Computed values

r2SCAN + spin-orbit coupling predicts that electrons in monoclinic NbSeCl3 [P2/c] (remark: The undoped crystal's own electrons and holes change the coefficient by 10 μV/K or more up to 10¹⁹ per cm³ at 900 K, and the second set's often at heavier doping and lower temperature too. Those values hang on the gap, and on giving electrons and holes the same relaxation time. r2SCAN usually makes a gap too narrow. HSE06 gives these bands a gap of 1.81 eV) has a S (300 K, doping 1e+18 cm⁻³) of -595 uV/K, a S (300 K, doping 1e+19 cm⁻³) of -398 uV/K, a S (300 K, doping 1e+20 cm⁻³) of -212 uV/K and a S (300 K, doping 1e+21 cm⁻³) of -66 uV/K.

r2SCAN gives Bi2GeO5 [Cmc21] a vibrational frequency with the highest IR intensity of 263 1/cm, an integrated intensity of the strongest infrared absorption band of 1216 km/mol, a sum of IR intensities of 7448 km/mol and a highest LO frequency of the IR-active modes of 861 1/cm.

r2SCAN gives Ba2InO3Cl [P4/nmm] (at 300 K) a lattice thermal conductivity along the a axis within a single 100 nm grain of 2.2 W/(m K), a lattice contribution to the thermal conductivity along b within one grain of size 100 nm of 2.2 W/(m K) and a grain-interior phonon thermal conductivity parallel to c at 100 nm grain size of 0.72 W/(m K).

r2SCAN+U and HSE06 predicts that groatite (NaCaMn2(HPO4)2(PO4)) has a static dielectric constant κ of 8.3.

r2SCAN predicts that rhombohedral Pu(BH4)2 [R-3m] has a vibrational free energy F_vib at T = 50 K of 195 meV atom⁻¹, a vibrational free energy F_vib at T = 100 K of 194 meV atom⁻¹, a vibrational free energy F_vib at T = 200 K of 188 meV atom⁻¹, a vibrational free energy F_vib at T = 298 K of 178 meV atom⁻¹, a vibrational free energy F_vib at T = 600 K of 128 meV atom⁻¹ and a vibrational free energy F_vib at T = 1000 K of 24 meV atom⁻¹.

r2SCAN + spin-orbit coupling gives holes in Y2O2(O2) [C2/m] a S (600 K, doping 1e+18 cm⁻³) of 806 uV/K, a S (600 K, doping 1e+19 cm⁻³) of 608 uV/K, a S (600 K, doping 1e+20 cm⁻³) of 410 uV/K and a S (600 K, doping 1e+21 cm⁻³) of 219 uV/K.

r2SCAN gives tetragonal Dy3Ga2 [I4/mcm] an E_f of -0.65 eV/atom.

r2SCAN+U gives orthorhombic LiMn4O8 [P212121] (absolute temperature 300 K) a lattice thermal conductivity along the a axis within a single 100 nm grain of 6.5 W/(m K), a lattice contribution to the thermal conductivity along b within one grain of size 100 nm of 6.7 W/(m K) and a grain-interior phonon thermal conductivity parallel to c at 100 nm grain size of 6.5 W/(m K).